Calculated properties

monoclinic MoO4Zn, +3% axial strain in the [001] direction by r2SCAN meta-GGA -> strain energy per atom 5.903 meV atom⁻¹, uniaxial stress (tension positive) 5.796 GPa
monoclinic Al2N4ScY (P2/m, No. 10), (001) biaxial strain, ε = +2.4% by PET-MAD-S 1.6 (machine-learned potential) -> strain energy per atom 18.91 meV atom⁻¹, average in-plane stress (σxx + σyy)/2 (tensile > 0) 11.39 GPa